{"formula": "amorphous In-Ga-Zn-O (In:Ga:Zn = 2:1:1)", "case": "O atom (bonded to 2 In, 1 Ga and 1 Zn; to 1 In, 1 Ga and 1 Zn without the defect; 4.00 Å from the defect) at interstitial H (charge -1; as a hydroxyl; nearest metals In at 2.6 Å, In at 2.7 Å, Zn at 2.8 Å, Ga at 2.8 Å and Zn at 3.2 Å)", "xc": "LAK on r2SCAN geometries", "remark": "such values missed their lab check; a learned potential made the glass; it may ionize in a larger cell; metals trap two of the electrons, and in HSE06 such forms are almost never as stable as charge +1", "¹⁷O QCC (C_Q) [MHz]": -2.68}
{"formula": "amorphous InGaZnO4", "case": "O atom (bonded to 1 In, 1 Ga and 2 Zn; 2.91 Å from the defect) at an O vacancy (charge 0; the missing O was bonded to 2 In, 1 Ga and 1 Zn; nearest metals In at 2.0 Å, In at 2.1 Å, Ga at 2.4 Å, Zn at 2.4 Å and In at 3.2 Å)", "xc": "HSE06 on r2SCAN geometries", "remark": "such values missed their lab check; a learned potential made the glass; the sign means little, as η is near 1", "¹⁷O QCC (C_Q) [MHz]": -1.54}
{"formula": "amorphous oxide of In and Zn in the atomic ratio 1:3", "case": "O atom (of a hydroxyl; neighbours Zn at 2.05 Å (which has 4 O), Zn at 2.09 Å (4 O), Zn at 2.13 Å (5 O); H at 0.968 Å; 0.97 Å from the defect) at interstitial H (charge +1; as a hydroxyl; nearest metals Zn at 2.3 Å, Zn at 2.4 Å, Zn at 2.5 Å, Zn at 2.6 Å and Zn at 2.7 Å)", "xc": "HSE06 on r2SCAN geometries", "remark": "such values missed their lab check; a learned potential made the glass", "¹⁷O QCC (C_Q) [MHz]": -6.20, "electric-field-gradient (EFG) asymmetry η": 0.33}
{"formula": "amorphous In-Ga-Zn-O (In:Ga:Zn = 1:1:4)", "case": "O atom (bonded to 1 Ga and 3 Zn at 1.81 to 2.05 Å), pristine structure from quench run 2", "xc": "LAK on r2SCAN geometries", "remark": "such values missed their lab check; a learned potential made the glass", "¹⁷O QCC (C_Q) [MHz]": -1.65}
{"formula": "Ga2O3 (amorphous)", "case": "O atom (bonded to 3 Ga at 1.80 to 1.98 Å), pristine structure from quench run 3", "xc": "r2SCAN with semicore states", "remark": "such values missed their lab check; a learned potential made the glass", "¹⁷O QCC (C_Q) [MHz]": 4.83}
{"formula": "amorphous In-Ga-Zn oxide (In:Ga:Zn = 1:2:1)", "case": "O atom (bonded to 1 In and 2 Ga; to 1 In, 2 Ga and 1 Zn without the defect; 2.88 Å from the defect) at an O vacancy (charge +2; the missing O was bonded to 1 In, 2 Ga and 1 Zn; nearest metals Ga at 2.4 Å, Zn at 2.5 Å, In at 2.5 Å, Ga at 2.8 Å and Ga at 3.6 Å)", "xc": "LAK on r2SCAN geometries", "remark": "such values missed their lab check; a learned potential made the glass", "¹⁷O QCC (C_Q) [MHz]": 4.14}
{"formula": "amorphous In-Ga-Zn-O (In:Ga:Zn = 1:3:2)", "case": "O atom (bonded to 3 Ga at 1.84 to 2.08 Å), pristine structure from quench run 7", "xc": "r2SCAN", "remark": "such values missed their lab check; a learned potential made the glass", "¹⁷O QCC (C_Q) [MHz]": 5.10, "electric-field-gradient (EFG) asymmetry η": 0.39}
{"formula": "amorphous oxide of In and Ga in the atomic ratio 1:2", "case": "O atom (bonded to 3 In and 1 Ga; 2.94 Å from the defect) at interstitial H (charge -1; as H on metal; nearest metals Ga at 1.5 Å, In at 3.0 Å, In at 3.0 Å, Ga at 3.1 Å and Ga at 3.2 Å)", "xc": "LAK on r2SCAN geometries", "remark": "such values missed their lab check; a learned potential made the glass; usually not the lowest form at this charge", "¹⁷O QCC (C_Q) [MHz]": 3.22}
{"formula": "amorphous oxide of Ga and Zn in the atomic ratio 1:2", "case": "O atom (bonded to 1 Ga and 3 Zn; 2.92 Å from the defect) at an O vacancy holding two H (charge 0; as two H on metals; the missing O was bonded to 2 Ga and 1 Zn; nearest metals Ga at 1.8 Å, Zn at 2.0 Å, Zn at 2.5 Å, Zn at 2.6 Å and Zn at 3.5 Å)", "xc": "LAK on r2SCAN geometries", "remark": "such values missed their lab check; a learned potential made the glass; includes a lasting rearrangement of the glass", "¹⁷O QCC (C_Q) [MHz]": -2.44}
{"formula": "amorphous In-Ga-Zn oxide (In:Ga:Zn = 3:1:2)", "case": "O atom (bonded to 1 In, 1 Ga and 2 Zn; 3.74 Å from the defect) at interstitial H (charge +1; as a hydroxyl; nearest metals Ga at 2.7 Å, In at 2.8 Å, In at 2.8 Å, In at 2.8 Å and Zn at 2.9 Å)", "xc": "LAK on r2SCAN geometries", "remark": "such values missed their lab check; a learned potential made the glass; includes a lasting rearrangement of the glass", "¹⁷O QCC (C_Q) [MHz]": 2.97}
{"formula": "In2O3 (amorphous)", "case": "O atom (bonded to 4 In; 2.83 Å from the defect) (the lower in coupling of 2 such) at an O vacancy holding one H (charge +1; as H on metal; the missing O was bonded to 4 In; nearest metals In at 1.9 Å, In at 2.2 Å, In at 2.3 Å, In at 2.5 Å and In at 3.7 Å)", "xc": "LAK on r2SCAN geometries", "remark": "such values missed their lab check; a learned potential made the glass", "¹⁷O QCC (C_Q) [MHz]": 1.83}
{"formula": "amorphous oxide of In and Ga in the atomic ratio 1:1", "case": "O atom (bonded to 1 In and 2 Ga at 1.83 to 2.10 Å), pristine structure from quench run 4", "xc": "HSE06 on r2SCAN geometries", "remark": "such values missed their lab check; a learned potential made the glass", "¹⁷O QCC (C_Q) [MHz]": 6.51}
{"formula": "amorphous In-Ga-Zn-O (In:Ga:Zn = 5:1:6)", "case": "O atom (bonded to 1 In and 3 Zn at 1.96 to 2.15 Å), pristine structure from quench run 1", "xc": "HSE06 on r2SCAN geometries", "remark": "such values missed their lab check; a learned potential made the glass", "¹⁷O QCC (C_Q) [MHz]": 3.38}
{"formula": "amorphous Ga-Zn oxide (Ga:Zn = 5:1)", "case": "O atom (bonded to 3 Ga; 2.81 Å from the defect) at interstitial H (charge -1; as H on metal; nearest metals Ga at 1.6 Å, Ga at 2.1 Å, Ga at 3.0 Å, Ga at 3.1 Å and Zn at 3.3 Å)", "xc": "HSE06 on r2SCAN geometries", "remark": "such values missed their lab check; a learned potential made the glass; usually not the lowest form at this charge; includes a lasting rearrangement of the glass", "¹⁷O QCC (C_Q) [MHz]": 5.32}
{"formula": "amorphous In-Ga-Zn-O (In:Ga:Zn = 3:1:1)", "case": "O atom (neighbours In at 2.15 Å (which has 5 O), In at 2.25 Å (6 O), In at 2.27 Å (6 O), In at 2.52 Å (6 O); 2.76 Å from the defect) at interstitial H (charge -1; as H on metal; nearest metals Zn at 1.7 Å, In at 1.9 Å, In at 3.0 Å, In at 3.3 Å and Ga at 3.4 Å)", "xc": "LAK on r2SCAN geometries", "remark": "such values missed their lab check; a learned potential made the glass; usually not the lowest form at this charge", "¹⁷O QCC (C_Q) [MHz]": 3.00, "electric-field-gradient (EFG) asymmetry η": 0.32}
{"formula": "amorphous In-Ga-Zn-O (In:Ga:Zn = 5:1:3)", "case": "O atom (bonded to 3 In and 1 Zn; 2.98 Å from the defect) at an O vacancy holding two H (charge 0; as two H on metals; the missing O was bonded to 3 In and 1 Zn; nearest metals In at 2.0 Å, In at 2.5 Å, Zn at 2.5 Å, In at 2.7 Å and In at 2.8 Å)", "xc": "LAK on r2SCAN geometries", "remark": "such values missed their lab check; a learned potential made the glass; includes a lasting rearrangement of the glass", "¹⁷O QCC (C_Q) [MHz]": 1.73}